Calculated properties

PBEsol gives the band of the O-H stretch of OH bonded to Hf (the highest in wavenumber of 3 such; one mode per cell) at the reacting site before the step Hf-O-H* + InMe3 → Hf-O-InMe2* + CH4 (earlier: HfCl4 binds at O-H and loses Cl as HCl, then H2O replaces the grafted group's Cl with OH, releasing HCl (three times)) on α-cristobalite SiO₂(101) surface with 4.9 single silanol groups per nm² (1.6 nm² surface cell) an average length of the bonds undergoing the stretching vibration of 0.964 Å.